Computed values

At the DFT-PBEsol level, the band of the umbrella of SiH3 bonded to C (one mode per cell) at the reacting site after the step Si2H6(g) → SiH3* + SiH3* (at the two atoms of one dimer (bare Si and bare C)) on Si(001)-(2×1):H surface (termination intact outside the sites involved) (cell area 2.4 nm²) (remark: not checked against measurements; the product may have lower forms) shows an integrated IR absorption intensity per cell, polarised along the surface normal of 48 km/mol.

According to r²SCAN+rVV10, the band of the bend of OH bonded to Si (mixed with the Si-O stretch of OH bonded to Si; one mode per cell) at the reacting site after the step O-MoCl4* + H2S → O-MoCl3(SH)* + HCl (earlier: MoCl5 binds at O-H and loses Cl as HCl) on α-cristobalite SiO2(101) with 4.9 single silanols per nm² (1.6 nm² cell) (remark: not checked against measurements; the product may have lower forms) has an integrated IR absorption intensity per cell, polarised along the surface normal of 4.8 km/mol.

According to r²SCAN+rVV10, the band of the Si-Cl stretch of Cl bonded to Si (the lower in wavenumber of 2 such; one mode per cell) at the reacting site after the step O-Si(SiCl3)Cl2* + H2O → O-Si(SiCl3)Cl(OH)* + HCl (earlier: Si2Cl6 binds at O-H and loses Cl as HCl; SiCl3 = trichlorosilyl) on amorphous InGaZnO4 with 6.9 OH/nm² (cell area 1.2 nm²) (remark: not checked against measurements; one small patch, and a learned potential made the glass; the product may have lower forms) has an integrated IR absorption intensity per cell, polarised along the surface normal of 4.9 km/mol.

At the DFT-PBEsol level, the band of the bend of OH bonded to two Hf (the 2nd highest in wavenumber of 7 such; one mode per cell) at the reacting site before the step O-H* + O-Hf(OH)3* → (O)2Hf(OH)2* + H2O (earlier: HfCl4 binds at O-H and loses Cl as HCl, then H2O replaces the grafted group's Cl with OH, releasing HCl (three times)) on hydroxylated m-HfO2(-111) (2.3 terminal OH and 2.3 μ-OH per nm²) (cell area 1.3 nm²) (remark: not checked against measurements) shows an integrated IR absorption intensity per cell, polarised along the surface normal of 16 km/mol.

At the DFT-PBEsol level, the band of the C-C stretch of CH3 bonded to C (mixed with the N-C stretch of CH3 bonded to N; the 2nd highest in wavenumber of 3 such; 2 modes per cell) at the reacting site after the step Hf(NEtMe)4 → Hf(NEtMe)3* + NEtMe* on adsorbate-free Ge(100) with tilted dimers in a p(2×2) arrangement (cell area 1.3 nm²) (remark: not checked against measurements; another conformer than in r2SCAN+rVV10; the product may have lower forms) shows an integrated IR absorption intensity per cell, polarised along the surface normal of 25 km/mol.

According to r²SCAN+rVV10, the band of the bend of CH bonded to two C and Ir (the 5th highest in wavenumber of 5 such; 3 modes per cell) at the reacting site after the step RuCp2 → Ru(C5H5)* + C5H5* on adsorbate-free Ir(111) (cell area 1.0 nm²) (remark: not checked against measurements; the product may have lower forms) has an integrated IR absorption intensity per cell, polarised along the surface normal of 4.1 km/mol.

According to r²SCAN+rVV10, the band of the C-C stretch of CH bonded to two C and Hf (the lower in wavenumber of 2 such; one mode per cell) at the reacting site after the step N-H* + HfCp(NMe2)3 → N-Hf(C5H5)(NMe2)2* + HNMe2 on β-Si3N4(0001) with 6.0 NH2/nm² and 6.0 NH/nm² (cell area 1.5 nm²) (remark: not checked against measurements; the product may have lower forms) has an integrated IR absorption intensity per cell, polarised along the surface normal of 0.5 km/mol.

According to rev-vdW-DF2, the band of the antisymmetric N-H stretch of hydrogen-bonded NH2 bonded to Al (2 modes per cell) at the reacting site after the step N-H* + N-Hf(NH2)3* → (N)2Hf(NH2)2* + NH3 (earlier: HfCl4 binds at N-H and loses Cl as HCl, then NH3 replaces the grafted group's Cl with NH2, releasing HCl (three times)) on AlN(10-10), with one NH2 on each top Al and one H on each top N (0.9 nm² cell) (remark: not checked against measurements; the product may have lower forms) has an integrated IR absorption intensity per cell, polarised along the surface normal of 0.4 km/mol.